First-principles data

Mn2IrGe (space group P4/mmm); PET-OMat-S (machine-learned potential); cell volume per atom: 13 Å^3/atom